Calculated properties

According to DFT-r2SCAN, Hf on La's site next to Y on La's site in hexagonal La2O3 in P-3m1 (in its lowest form at each charge) (remark: not checked against measurements) has a charge-state -1 relaxation volume, Fermi level pinned to the valence band edge of -3.3 Å^3, a trace of the relaxation volume tensor for q = -1, E_F at the CBM of -3.6 Å^3, a change in formation energy per unit tensile biaxial strain in the (001) plane for charge state -1 with the Fermi level at the valence band maximum of 103 meV/%, a dE_f/dε for uniaxial stress ∥ [100] (ε > 0 in tension, q = -1, E_F = E_VBM, min. over orientations) of -24 meV/% and a max. dE_f/dε over orientations (uniaxial stress ∥ [100], tensile ε > 0, q = -1, E_F = E_VBM) of 43 meV/%.